CO on the bare platinum (111) surface, molecular adsorbate, areal density 0.94 nm⁻²
functional: RPBE
shortest adsorbate–surface C–Pt distance: 2.11 angstrom